First-principles data

Task: estimate the ωB97X-D3(BJ) result for the gas-phase insertion Pt(MeCp)(CH3)3 + SiHCl → Pt(SiHClCH3)(MeCp)(CH3)2.
Answer: r(Pt···C) in the product (cleaved bond) 3.45 Å, Pt–C Mayer bond order in the product (broken bond) 0.00, length of the newly formed Pt–Si bond in the product 2.27 Å, Mayer bond order of the product's new platinum–silicon bond 0.91, length of the newly formed Si–C bond in the product 1.86 Å and Mayer bond order of the product's new silicon–carbon bond 1.13

Q: What does ωB97X-D3(BJ) give for the vapor-phase reaction MeCpPtMe3 + TiCl4 ⟶ MeCpPtMe2Cl + Ti(CH3)Cl3?
A: The first reactant's reacting Pt–C bond length is 2.05 Å, the Mayer bond order (MBO) of the reactive Pt–C bond in the first reactant is 0.95, the Hirshfeld charge of Pt in the first reactant is 0.49 e, the Ti–Cl interatomic distance for the bond undergoing reaction in the second reactant is 2.16 Å, the Mayer bond index for the Ti-Cl bond that reacts in the second reactant is 1.20 and the Hirshfeld charge on Ti in the second reactant is 0.42 e.